Simulation summary

Ba2YBiO6 (space group P4/mmm), P4/mmm order with 67% unlike pairs
functional: PBEsol
theoretical density: 7.022 g cm⁻³
average nearest-neighbor distance ⟨d_NN⟩: 2.284 Å